First-principles data

formula & space group & system & theory & calculated band gap [eV] \\
\hline
ordered CdS0.5Se0.5 & P-4m2 & -1.6% biaxial strain in the (001) plane & revTPSS & 0.88 \\